Compound; Symmetry; System; Method; Remark; Result
wurtzite AlN co-doped with Be (8.33% of cation sites) and Ge (8.33% of cation sites); -; stress-free, one quasi-random Al40Be4Ge4N48 cell; GGA-PBEsol; -; "static dielectric constant perpendicular to c at fixed strain 8.74; static relative permittivity εr along c at constant strain 10.40"
Nb; Im-3m, No. 229; F substituting for Nb in an off-center position; r²SCAN + defect scattering theory; -; dilute-limit defect resistivity per at.% 5.90 μΩ cm per at.%
wurtzite GaN(0001) capacitor with short-circuited Ni(111) electrodes; -; 8 cation planes thick, fcc Ni strained to fit the film, abrupt single-domain model; PBEsol on r²SCAN+rVV10 geometries; not checked against measurements; electric field across the film thickness (negative when opposing the polarisation) 2.6 MV/cm
hydrogenated amorphous silicon carbide (a-SiC:H, 42 at.% H, Si40C44H60 cell); -; reaction Si-CH3 + H2O → Si-OH + CH4 of one molecule with one Si-CH3 bond, at one 1.88 Å bond picked as typical, with the attacked Si bonded to 4 C, and the leaving C to 3 H and 1 Si at angles of 106°, 108° and 120° to the bond; r²SCAN on r²SCAN+rVV10 geometries; "barely checked against measurements; the glass is a bond-switching model; probably about 0.2 eV too low, to judge by coupled cluster on molecules"; "barrier height ΔE‡ relative to the infinitely separated molecule and glass 2.39 eV; activation energy Ea from the lowest-energy pre-reaction state at the bond 2.46 eV"